Simulation summary

PBE0-D3(BJ)//ωB97X-D3(BJ) gives the gas-phase reaction Hf(MeCp)2(CH3)2 + cyclo[NHSiH2NHSiH2] → Hf(NHSiH2NHSiH2(cyclo[C(CH3)CHCHCHCH]))(MeCp)(CH3)2 (second reactant: a molecular model of a silazane ring of two Si; surface modeled: silicon nitride) (remark: not checked against measurements; a structure keeps a stray imaginary mode; a lower saddle may exist) an activation enthalpy at 298 K (from separated reactants, singlet path) of 116.8 kJ/mol. PBE0-D3(BJ)//ωB97X-D3(BJ) gives the gas-phase ligand exchange SiH(CH2CH3)(CH3)2 + Zn(C2H5)2 → SiH(CH2CH3)2(CH3) + Zn(C2H5)(CH3) (remark: not checked against measurements) an activation enthalpy at 298 K (from separated reactants, singlet path) of 175.1 kJ/mol. PBE0-D3(BJ)//ωB97X-D3(BJ) predicts that the vapor-phase protonolysis CpRh(η⁴-C4H6) + CH3OH → Rh(CH2CHCHCH2)(CH3O) + CpH (remark: the same calculation in ωB97M-V missed its lab check on activation energies; the saddle lies below the separated products) has an activation enthalpy at 298 K (from separated reactants, singlet path) of 123.4 kJ/mol. PBE0-D3(BJ)//ωB97X-D3(BJ) gives the vapor-phase conversion of SiH(CH3)2(N(CH3)2) to SiH2(CH3)(N(CH3)2) through ligand exchange with SiH4 (coproduct SiH3CH3) (remark: not checked against measurements) an activation enthalpy at 298 K (from separated reactants, singlet path) of 238.9 kJ/mol. ωB97M-V//ωB97X-D3(BJ) gives the gas-phase silylation reaction Zr(N(CH3)2)4 + SiH4 → Zr(N(CH3)2)3(SiH3) + HN(CH3)2 (remark: not checked against measurements) an activation enthalpy at 298 K (from separated reactants, singlet path) of 108.4 kJ/mol. r2SCAN-D4//ωB97X-D3(BJ) predicts that gas-phase Ti(CH3CH(CH3)O)4 + N2H4 → Ti(CH3CH(CH3)O)3(NH2NH) + CH3CH(CH3)OH (remark: the same calculation in ωB97M-V missed its lab check on activation energies; the saddle lies below the separated products) has an activation enthalpy at 298 K (from separated reactants, singlet path) of 18.4 kJ/mol. PBE0-D3(BJ)//ωB97X-D3(BJ) predicts that the gas-phase oxidative addition Mo(EtCp)2 + NH3 → MoH(EtCp)2(NH2) (remark: the same calculation in ωB97M-V missed its lab check on activation energies) has an activation enthalpy at 298 K (from separated reactants, triplet path) of 153.3 kJ/mol. r2SCAN-D4//ωB97X-D3(BJ) predicts that the metathesis reaction SiH3N(CH3)2 + TiCl4 → SiH2ClN(CH3)2 + TiHCl3 in the gas phase (remark: not checked against measurements; the saddle lies below the separated products) has an activation enthalpy at 298 K (from separated reactants, singlet path) of 48.5 kJ/mol. PW6B95-D3(BJ)//ωB97X-D3(BJ) predicts that the gas-phase protolysis W(NH2)3Cl2 + NH3 → W(NH2)4Cl + HCl (remark: the same calculation in ωB97M-V missed its lab check on activation energies; the saddle lies below the separated products; strong spin-orbit coupling is left out) has an activation enthalpy at 298 K (from separated reactants, doublet path) of 31.7 kJ/mol. ωB97M-V//ωB97X-D3(BJ) gives the gas-phase protolysis Ru(CH2CHCH2)2(cod) + CH3OH → Ru(CH2CHCH2)(CH3O)(cod) + CH3CHCH2 (cod: 1,5-cyclooctadiene) (remark: this method missed its lab check on activation energies) an activation enthalpy at 298 K (from separated reactants, singlet path) of 85.7 kJ/mol. ωB97M-V//ωB97X-D3(BJ) gives the gas-phase reaction ZrCl4 + CH3CH2OH → Zr(CH3CH2O)Cl3 + HCl (remark: this method missed its lab check on activation energies) an activation enthalpy at 298 K (from separated reactants, singlet path) of -5.7 kJ/mol. ωB97M-V//ωB97X-D3(BJ) predicts that the gas-phase protolysis ScCp2Cl + HCl → ScCpCl2 + CpH (remark: this method missed its lab check on activation energies) has an activation enthalpy at 298 K (from separated reactants, singlet path) of 12.1 kJ/mol. ωB97M-V//ωB97X-D3(BJ) gives the gas-phase protolysis TaH3Cp2 + PH3 → TaH2(PH2)Cp2 + H2 (remark: this method missed its lab check on activation energies) an activation enthalpy at 298 K (from separated reactants, singlet path) of 174.6 kJ/mol. PW6B95-D3(BJ)//ωB97X-D3(BJ) gives the gas-phase protolysis MnCp2 + CH3C(O)OH → Mn(CH3C(O)O)Cp + CpH (remark: the same calculation in ωB97M-V missed its lab check on activation energies; a ground state's spin is unsure) an activation enthalpy at 298 K (from separated reactants, sextet path) of 1.0 kJ/mol. PBE0-D3(BJ)//ωB97X-D3(BJ) predicts that the gas-phase oxidative addition Pt(CH3)2(CO)2 + SiH2Cl2 → Pt(SiH2Cl)(CH3)2Cl(CO)2 (remark: the same calculation in ωB97M-V missed its lab check on activation energies; part of the path wasn't followed, so the barrier may be higher) has an activation enthalpy at 298 K (from separated reactants, singlet path) of 148.9 kJ/mol. CCSD(T)//ωB97X-D3(BJ) gives the gas-phase reaction Ti(CH3)Cl3 + CH3OH → Ti(CH3O)Cl3 + CH4 (remark: the same calculation in ωB97M-V missed its lab check on activation energies; its basis overbinds saddles with such heavy atoms, so the barrier is probably too low) an activation enthalpy at 298 K (from separated reactants, singlet path) of 32.8 kJ/mol.